Crystal  Theory  Remark  Result
Cu(001)/N-terminated TaN(11−21) (ε-TaN structure) stack  r²SCAN+rVV10  -  work of separation 2.49 J/m²; work of adhesion (at most twice the metal's surface energy) 2.49 J/m²; contact angle 76.5 degrees; spacing 1.40 Å
cubic Pd(100)/cubic Fe4N(100)  r²SCAN+rVV10  -  work of separation 5.70 J/m²; shortest distance across 2.60 Å; contact potential 1.06 eV
P-3m1 PtSe2(0001) on Fm-3m Au(110), fit 3  r²SCAN+rVV10  -  work of separation 1.03 J/m²; shortest distance across 2.50 Å; contact potential -0.135 eV
cubic YSe(100)/orthorhombic Sr3SiO(100)  r²SCAN+rVV10  this method failed a lab check: work of separation  work of separation 0.587 J/m²
monoclinic Ir4Si5(001)/tetragonal MoO2(101)  r²SCAN+rVV10  -  work of separation 2.47 J/m²; shortest distance across 1.64 Å
cubic LaSe(100)/orthorhombic BeSiN2(010)  r²SCAN+rVV10  this method failed a lab check: work of separation  work of separation 1.64 J/m²
cubic Cu3Au(111)/cubic Au(111)  r²SCAN+rVV10  -  work of separation 2.57 J/m²; shortest distance across 2.68 Å; contact potential -0.0915 eV
monoclinic Cu2GeS3(010)/cubic Cu3NbS4(110)  r²SCAN+rVV10  -  work of separation 0.739 J/m²; shortest distance across 2.15 Å; interface dipole 0.419 eV
I41/a ZrGeO4(001) on Fm-3m BaTe(100)  r²SCAN+rVV10  -  work of separation 0.779 J/m²; shortest distance across 2.80 Å; interface dipole 0.831 eV
P63/mmc InGaO3(0001) on P63/mmc WSe2(0001)  r²SCAN+rVV10  -  work of separation 0.293 J/m²; shortest distance across 3.21 Å; interface dipole -0.734 eV
monoclinic TiS3(001)/monoclinic NdSe2(100)  r²SCAN+rVV10  -  work of separation 0.298 J/m²; shortest distance across 3.36 Å; interface dipole -0.113 eV
hexagonal Ti(10-11)/monoclinic Lu2Si2O7(010), coincidence cell 4  r²SCAN+rVV10  this method failed a lab check: work of separation  work of separation 1.79 J/m²
monoclinic As2S3(010)/rhombohedral Bi2Te3(0001)  r²SCAN+rVV10  -  work of separation 0.246 J/m²; shortest distance across 3.42 Å; interface dipole 0.111 eV
cubic NiSi2(111)/rhombohedral AlF3(0001), coincidence cell 2  r²SCAN+rVV10  this method failed a lab check: work of separation  work of separation 0.523 J/m²
cubic ZrN(100)/tetragonal Ga2AsP(100) [zincblende (110)]  r²SCAN+rVV10  this method failed a lab check: work of separation  work of separation 1.27 J/m²
Fm-3m RbF(100) on I4/mmm Sr3Ti2O7(001)  r²SCAN+rVV10  -  work of separation 0.908 J/m²; shortest distance across 2.60 Å; interface dipole -1.26 eV
P63/mmc VP(10-10) on Fm-3m Cu(111), fit 2  r²SCAN+rVV10  -  work of separation 2.65 J/m²; shortest distance across 2.19 Å; contact potential -0.0860 eV
cubic CoGa(110)/cubic AlAs(110)  r²SCAN+rVV10  this method failed a lab check: work of separation  work of separation 1.60 J/m²
cubic RuAl(111)/trigonal HfS2(0001)  r²SCAN+rVV10  this method failed a lab check: work of separation  work of separation 1.80 J/m²
Pnma Sb2S3(100) on Fm-3m RbI(100)  r²SCAN+rVV10  -  work of separation 0.203 J/m²; shortest distance across 3.48 Å; interface dipole 0.384 eV
Pnma ZrPtGe(001) on Fm-3m Al(100)  r²SCAN+rVV10  -  work of separation 3.71 J/m²; shortest distance across 2.36 Å; contact potential 0.481 eV
cubic Li(100)/cubic YP(100)  r²SCAN+rVV10  -  work of separation 1.08 J/m²; shortest distance across 2.33 Å; contact potential -1.03 eV
cubic ZrN(100)/tetragonal BAsO4(100)  r²SCAN+rVV10  this method failed a lab check: work of separation  work of separation 2.91 J/m²
triclinic HfZrO4(001) [baddeleyite (001)]/tetragonal RuIn3(001), coincidence cell 3  r²SCAN+rVV10  -  work of separation 0.706 J/m²; shortest distance across 2.27 Å; interface dipole 0.109 eV